With HSE06+D3(BJ), we obtain for a 2D slab of gallium selenide an electron affinity of 3.62 eV. With LDA, we obtain for a 2D slab of tungsten ditelluride an electron affinity of 3.74 eV. With PBE0@PBE, we obtain for a 2D slab of SnGeHf2O6 (biaxially strained in plane by +0.5%) (remark: doubtful) an electron affinity of 1.88 eV. Calculations on a 2D slab of VSeTe (biaxially strained in plane by +0.5%) with PBE yield an electron affinity of 5.04 eV. Calculations on a sheet of PtTe2 with PBE yield an electron affinity of 4.04 eV. With PBE+D3, we obtain for a 2D slab of cadmium fluoride (+3.2% uniaxial strain along the shortest lattice vector) an electron affinity of 4.97 eV. With HSEsol, we obtain for a sheet of GaS an electron affinity of 3.41 eV. Calculations on a 2D slab of MgSn2O3 (magnesium tin oxide) (+4% uniaxial strain along the shortest lattice vector) with HSE06@PBE yield an electron affinity of 2.28 eV.